{"compound": "C9H11N3O3S2", "space_group": "P-1", "method": "r²SCAN with spin–orbit coupling", "valence spin splitting [meV]": 0.00, "valence spin splitting coefficient α [eV Å]": 0.00, "conduction spin splitting [meV]": 0.00, "conduction spin splitting coefficient α [eV Å]": 0.00}